Calculated properties

Calculations on C on Si's site at the Si core of the Frank partial of vacancy type in SiC [P63mc] (4H polytype, Burgers vector 1/4[0001], line along ⟨11-20⟩, fault plane (0001), lowest core structure found, one defect per 12.3 Å of line) with HSE06 on r2SCAN geometries (remark: the same calculation in r2SCAN missed its lab check in Si) yield a dislocation binding energy for a Fermi level 0.59 eV above the valence band maximum, positive if attractive of 2.74 eV and a dislocation binding energy for a Fermi level 2.27 eV above the valence band maximum, positive if attractive of 1.70 eV.